GGA-PBEsol run on K2NiF4-type potassium tetrafluoromanganate(II) (remark: doubtful) finished: hole mass (harmonic mean over directions) = 6.449 m_e
GGA-PBE run on 9R-barium germanate finished: hole mass (harmonic mean over directions) = 1.685 m_e, energy relative to the P63/mmc structure = -3.55 meV/atom
PBE+D3(BJ) run on monoclinic Sn₂SSe₃ (space group P2/m, #10), +2.4% (001) biaxial strain finished: hole mass (harmonic mean over directions) = 0.493 m_e, energy relative to the unstrained cell = 9.786 meV/atom, mean in-plane stress, positive in tension = 2.535 GPa
LDA run on half-Heusler TaFeSb, -3% uniaxial strain parallel to [110] finished: hole mass (harmonic mean over directions) = 0.980 m_e
optB88-vdW run on rhombohedral LiInNCl (space group R3m, #160) (remark: doubtful) finished: hole mass (harmonic mean over directions) = 0.397 m_e
PBE+D3(BJ) run on 2H β-gallium(II) selenide, +2.4% (0001) biaxial strain finished: hole mass (harmonic mean over directions) = 0.114 m_e, energy relative to the unstrained cell = 8.769 meV/atom, mean in-plane stress, positive in tension = 2.416 GPa; vs expt.: unstrained GaSe (hexagonal, P63/mmc): hole mass 0.2 m_e (along c)
LDA run on monoclinic gallium aluminum nitride Ga₃AlN₄ (space group Cm, #8), +1% (100) biaxial strain finished: hole mass (harmonic mean over directions) = 0.500 m_e, energy relative to the unstrained cell = 3.050 meV/atom, mean in-plane stress, positive in tension = 4.363 GPa
PBE+D3(BJ) run on tetragonal Zn₂SSe (space group P4̄m2, #115), -1.5% (110) biaxial strain finished: hole mass (harmonic mean over directions) = 0.322 m_e, energy relative to the unstrained cell = 2.508 meV/atom, mean in-plane stress, positive in tension = -1.272 GPa
GGA-PBEsol run on monoclinic magnesium tin oxide Mg₅Sn₂O₇ (space group C2/m, #12) (remark: doubtful) finished: hole mass (harmonic mean over directions) = 1.279 m_e
GGA-PBE run on tetragonal copper titanium sulfide Cu₄TiS₄ (space group I4̄2m, #121) finished: hole mass (harmonic mean over directions) = 1.437 m_e
LDA run on hexagonal potassium silver sulfide K₅AgS₃ (space group P6̄2m, #189) (remark: doubtful) finished: hole mass (harmonic mean over directions) = 3.625 m_e
GGA-PBEsol run on monoclinic GeSi₂N₄ (space group Pm, #6), -3% biaxial strain in (100), no Poisson relaxation finished: hole mass (harmonic mean over directions) = 1.288 m_e, energy relative to the unstrained cell = 34.85 meV/atom, mean in-plane stress, positive in tension = -17.75 GPa